the reaction SiF3* → SiF2* + F* on Ir(100) | rev-vdW-DF2 (remark: not checked against measurements) | reaction energy (each species adsorbed separately) 0.75 eV